| Crystal | System | Method | Remark | Reactive adsorption energy from the gas (negative if exothermic) [eV] |
|---|---|---|---|---|
| H₂O₂ adsorption on NH₂- and H-covered Si(100)-2×1, one NH₂ and one H per dimer, all NH₂ on the same side of the row | coverage 0.85 per nm², reacted: split into OH2 (unbound) and O (on Si), 1 O-O and 1 O-H bonds opened and 1 O-H bond formed | rev-vdW-DF2//r²SCAN+rVV10 | not checked against measurements; other products may be lower | -5.65 |
| TiCl₄ adsorbate on a clean amorphous Al₂O₃ substrate | coverage 0.90 per nm², reacted: split into TiCl3 (on Al and O) and Cl (on Al), 1 Ti-Cl bond opened | rev-vdW-DF2//r²SCAN+rVV10 | not checked against measurements; one small patch, and a learned potential made the glass; other products may be lower | -2.70 |
| NEt3 adsorbed on amorphous SiO2 with 4.1 OH per nm² | coverage 0.69 per nm², reacted: C6H16N (with H from the surface, unbound) | rev-vdW-DF2//r²SCAN+rVV10 | the same calculation in r2SCAN+rVV10 missed its lab check; one small patch, and a learned potential made the glass; the surface is metastable, as it has a lower form; other products may be lower | -1.50 |
| SiH2(NHtBu)2 adsorbed on bare monoclinic HfO2(-111) | coverage 0.76 per nm², reacted: split into SiC4H12N (on Hf and O) and C4H10N (on Hf), 1 Si-N bond opened | rev-vdW-DF2//r²SCAN+rVV10 | not checked against measurements; other products may be lower | -2.21 |